With HSE06 with 35% exact exchange, we obtain for cadmium silicon phosphide chalcopyrite (share: 35) a band gap calculated using HSE06 with 35% Hartree–Fock exchange of 2.28 eV. As measured, it has a band gap of 2.21 eV (chalcopyrite). Calculations on MnGeO4 (space group No. 109) (share: 35) with HSE06 with 35% exact exchange yield a band gap calculated using HSE06 with 35% Hartree–Fock exchange of 3.05 eV. With HSE06 with 35% exact exchange, we obtain for NaNiF3 (space group Cmcm) (share: 35) a band gap calculated using HSE06 with 35% Hartree–Fock exchange of 7.86 eV.